Computed values

Within PET-OMAD-S (machine-learned potential), Ta5Nb3N12 (Pm) (remark: doubtful: the cells may differ in a second way, such as a distortion that only some of them made, so their differences needn't come from the stated change) is found to have an enthalpy of mixing ΔH_mix from the Pnma end members Ta₂N₃ and Nb₂N₃ of -2.004 meV/atom.